Calculated properties

Compound & Symmetry & Functional & Electron band mass [m_0] \\
\hline
Sr5ZrTi4O15 & R-3m & r2SCAN & 0.79 \\
NiSrC$_{2}$ & #38 & r2SCAN & 1.10 \\
CdSnO3 & Pnma & r2SCAN & 0.20 \\
TaAlCa$_{2}$O$_{6}$ & #12 & r2SCAN & 1.20 \\
AgSb$_{2}$O$_{6}$ & #12 & r2SCAN & 1.50 \\
CrCoRb$_{2}$S$_{4}$ & #70 & r2SCAN+rVV10 & 4.90 \\
Er$_{2}$K$_{3}$SbTe$_{6}$ & #12 & r2SCAN+rVV10 & 1.60 \\
Mg$_{2}$SrAs$_{2}$ & #164 & r2SCAN+rVV10 & 0.39 \\
CH$_{6}$ClNO & #57 & r2SCAN+rVV10 & 0.74 \\
TlLiS$_{2}$ & #122 & r2SCAN & 0.32 \\
C$_{14}$H$_{19}$NO & #4 & r2SCAN+rVV10 & 6.90 \\
PaBaBr$_{6}$ & #12 & r2SCAN+rVV10 & 8.70 \\
Ta$_{2}$La$_{2}$SrN$_{6}$ & #139 & r2SCAN & 0.27 \\
C6H4Cu2N2S2 & Ama2 & r2SCAN+rVV10 & 1.50 \\
CuBiTe$_{2}$ & #62 & r2SCAN+rVV10 & 0.34 \\
LaO$_{2}$H$_{2}$Cl & #62 & r2SCAN & 3.00 \\